DFT results

compound	space group	functional	theoretical G₀W₀ quasiparticle band gap [eV]
Al2TiO5	P-1	G0W0 from r²SCAN	5.99